{"formula": "BaZrO3", "sg": "Pm-3m", "case": "cubic perovskite structure, in tension along [111], other stresses relaxed", "xc": "DFT-r2SCAN", "remark": "past the first instability in r2SCAN", "ε_trans along [11̄0] at ε_axial = +22.5% [%]": -4.7, "ε_trans along [11̄0] at ε_axial = +25% [%]": -5.1, "ε_trans along [11̄0] at ε_axial = +27.5% [%]": -5.4, "ε_trans along [11̄0] at ε_axial = +30% [%]": -5.7, "ε_trans along [11̄0] at ε_axial = +32.5% [%]": -5.9, "ε_trans along [11̄0] at ε_axial = +35% [%]": -6.2}
{"formula": "hexagonal cadmium(II) sulfide", "sg": "#186", "case": "wurtzite structure, in tension along [0001], other stresses relaxed", "xc": "DFT-r2SCAN", "ε_trans along [21̄1̄0] at ε_axial = +1% [%]": -0.3, "ε_trans along [21̄1̄0] at ε_axial = +2.5% [%]": -0.8, "ε_trans along [21̄1̄0] at ε_axial = +5% [%]": -1.5, "ε_trans along [21̄1̄0] at ε_axial = +7.5% [%]": -2.2, "ε_trans along [21̄1̄0] at ε_axial = +10% [%]": -2.9, "ε_trans along [21̄1̄0] at ε_axial = +12.5% [%]": -3.4}
{"formula": "Ru", "sg": "P63/mmc", "case": "ordered alloy with Sc on 1 of 16 Ru sites, neutral Ru15Sc cell of symmetry P-6m2, in tension along [0001], other stresses relaxed", "xc": "DFT-r2SCAN", "remark": "run without spin, though a magnetic state lies lower at the highest stress", "ε_trans along [21̄1̄0] at ε_axial = +15% [%]": -2.8, "ε_trans along [21̄1̄0] at ε_axial = +17.5% [%]": -3.2}
{"formula": "SiO2", "sg": "P41212", "case": "α-cristobalite structure, in tension along [110], other stresses relaxed", "xc": "DFT-r2SCAN", "remark": "the structure may change to another form before the highest stress; past the first instability in r2SCAN", "ε_trans along [001] at ε_axial = +22.5% [%]": 0.6, "ε_trans along [001] at ε_axial = +25% [%]": -0.2, "ε_trans along [001] at ε_axial = +27.5% [%]": -0.9, "ε_trans along [001] at ε_axial = +30% [%]": -1.6, "ε_trans along [001] at ε_axial = +32.5% [%]": -2.3, "ε_trans along [001] at ε_axial = +35% [%]": -2.8}
{"formula": "orthorhombic platinum monosilicide", "sg": "#62", "case": "MnP-type structure, axes b < a < c, in tension along [100], other stresses relaxed", "xc": "DFT-r2SCAN", "remark": "in r2SCAN the structure is unstable, or nearly so, even before it's strained", "ε_trans along [010] at ε_axial = +12.5% [%]": -4.8, "ε_trans along [010] at ε_axial = +13.8% [%]": -5.2, "ε_trans along [010] at ε_axial = +15% [%]": -5.6}